First-principles data

| compound | symmetry | case | theory | result | experiment |
|---|---|---|---|---|---|
| WCuO3F2 | P21/m, No. 11 | - | r2SCAN meta-GGA | density 6.23 g/cm³; cohesive energy 5.29 eV/atom | - |
| Ni2LaB3 | C2/m, No. 12 | non-spin-polarized | r2SCAN meta-GGA | formation energy -0.47 eV/atom | - |
| Al2Lu2SrO7 | I4/mmm, No. 139 | - | r2SCANh | theoretical least direct gap 6.24 eV; density 7.76 g/cm³; energy above competing phases 34 meV/atom | - |
| FeSe2 | Pa-3 | - | r2SCAN meta-GGA | density 7.39 g/cm³; cohesive energy 3.51 eV/atom | density 7.34 g/cm³ (dzharkenite, pyrite type, from X-ray cell) |
| FeSi-type BeAu | - | - | DFT (PBE) | net magnetic moment 0.00 μB/atom | - |
| MnCoRhSi | F-43m | - | DFT (PBE) | largest atomic moment 3.27 μB; magnetisation 1.18 T; size of the spin polarisation at Fermi level 100 %; lead of parallel spins over the best other order 150 meV per magnetic atom | - |
| CrNb2B6 | P6/mmm, No. 191 | - | r2SCAN meta-GGA | shear modulus 202.9 GPa; Young's modulus 484 GPa | - |
| NiTa2C | P63/mmc, No. 194 | - | r2SCAN meta-GGA | density 13.55 g/cm³; energy above competing phases 204 meV/atom; cohesive energy 7.43 eV/atom; states at Fermi level 0.30 per eV per atom | - |